With DFT (PBEsol), we obtain for orthorhombic Fe-Ga-Al compound FeGaAl [Pmmm] a volume per atom of 14.6 Å3/atom.

With BEEF-vdW, we obtain for Ti2Ru7 [Fmmm] a computed band gap of 0.00 eV.